First-principles data

* methylated a-SiO2 slab modeling SiOCH, bearing 2.8 Si-CH3 groups and 1.4 OH groups per nm², reaction C-H* + RuO4 → C-(RuO4·H)* at a full inhibitor layer of butylphosphonic acid (bound by BuPO3H2 + OH* → PC4H10O3* + H2O; 0.7 per nm²), lateral cell area 1.45 nm², under 10 Pa of gas: transition-state theory on ωB97M-V//r2SCAN+rVV10 (remark: not checked against measurements; its electronic state is in doubt; one patch of a glass that a learned potential made; the slab may have a lower form; with estimated vibrations) log10 of the rate constant from the adsorbed state in s⁻¹ at 250 °C 0.3